DFT results

## WSe2(0001)/InGaSb2(100) [zincblende (110)] interface
r2SCAN+rVV10 results
separation work: 0.236 J m-2
shortest interfacial contact distance: 3.42 Å
interface dipole: 0.0124 eV